Simulation summary

| formula | space group | case | functional | remark | result |
|---|---|---|---|---|---|
| AgBO2 | C2/m, no. 12 | neutral oxygen vacancy defect (VO) (site 1 of 2), relative to the pure elements, supercell of 32 atoms | r²SCAN | - | formation enthalpy 5.04 eV |
| Hf5IrNi2 | Fmmm, no. 69 | neutral boron in an interstitial position (B_i), 32-atom supercell | HSE | - | electronic density of states near the Fermi level (within about 0.4 eV) 0.614 states/eV per atom |
| VRuCoPt | Pmmm, no. 47 | neutral ruthenium-on-vanadium antisite (Ru_V), 32-atom supercell | r²SCAN | - | average outward movement of the atoms coordinating the defect site 0.009 Å; largest atomic shift in the host crystal 0.037 Å |
| ZnTe | F-43m | V substituting for Zn, 1 in 16 | GGA-PBEsol | - | net magnetic moment of the simulation cell (spin only) 3 Bohr magnetons; maximum spin magnetic moment on a single atom 2.490 Bohr magnetons |
| ZrPdIn2 | P4/mmm | Cd substituting for In, 1 in 16 | HSE | - | electronic density of states near the Fermi level (within about 0.4 eV) 0.369 states/eV per atom |
| Ti5Pd | Cmmm | (100) surface, 4.4 Å film | r²SCAN | - | electronic density of states near the Fermi level (within about 0.2 eV) 1.870 states/eV per atom |
| LuAlH4F2 | I4/mmm, no. 139 | - | PBEsol+D3(BJ) | doubtful: the cell and its end members may not have kept one structure | E_mix (ref. LuAlF6 and LuAlH6, both Fm-3m) 2.618 meV atom⁻¹ |
| TiVRuSn | F-43m, no. 216 | (110) surface, slab thickness = 6.7 Å | LDA | - | electronic density of states near the Fermi level (within about 0.2 eV) 1.097 states/eV per atom; spin polarization near the Fermi level 27.07 %; maximum spin magnetic moment on a single atom 1.967 Bohr magnetons |
| Co2ZnSi | Fm-3m | (110) surface, 3.9 Å film | r²SCAN | - | work function Φ 4.80 eV |
| Ag2ClF2 | Fddd, no. 70 | (001) surface, slab thickness = 7.1 Å | optB88-vdW | - | electronic density of states near the Fermi level (within about 0.2 eV) 0.570 states/eV per atom |
| Sr2RuRhO6 | R-3 | neutral O vacancy, 30-atom cell | HSE | - | calculated largest Eg near the Fermi energy 1.335 eV; calculated HOMO-LUMO energy gap ΔEHL 1.335 eV; net magnetic moment of the simulation cell (spin only) 9 Bohr magnetons; maximum spin magnetic moment on a single atom 2.488 Bohr magnetons |
| inverse Heusler Mn2CoSb | - | neutral manganese-on-antimony antisite (MnSb), 32-atom supercell | PBEsol+DMFT | - | maximum dynamically screened moment of a d shell in the paramagnetic state 3.443 Bohr magnetons; largest instantaneous d-shell magnetic moment 3.608 Bohr magnetons |
| Ba3TaSn2O9 | P4/mmm, no. 123 | - | r²SCAN | - | a-axis lattice constant 4.151 Å; lattice constant c 12.52 Å |
| FeAl6 | Cmcm, no. 63 | substitutional antimony impurity at the iron site (SbFe), 1/4 substitution | LDA | doubtful: it includes the strain energy of another functional's geometry | energy of substitution 4.24 eV |
| Ti3NbRu4 | P4/mmm | (110) surface, 8.7 Å film | r²SCAN | - | work function Φ 4.57 eV |
| HfZr2Fe7Co2 | C2, no. 5 | - | r²SCAN | - | volume per atom 14.0 Å3/atom |